Computed values

crystal & case & theory & remark & mean ICOHP of the intact Ti–O back bonds before modification, for surface Ti bonded to 1 Br of the added atoms [eV] & bond-averaged ICOHP for intact back bonds from surface Ti with 1 added Br to neighboring O, after modification [eV] \\
\hline
initially bare anatase TiO2(101) surface at an adsorbed HBr coverage of 3.4 nm⁻² & 1.16 nm² cell & r2SCAN+rVV10 & from a provisional projection & -4.78 & -4.01 \\